Computed values

Formula & Case & Functional & Remark & E$_{seg}$ (best site, relative to the matching site in bulk MoSi$_{2}$, negative if bound) [eV] \\
\hline
C11b MoSi$_{2}$ (112)[1-10] symmetric tilt GB with Sn on Mo sites & number of solute atoms per unit GB area = 1.22 nm⁻² & RPBE & not checked against measurements & -2.13 \\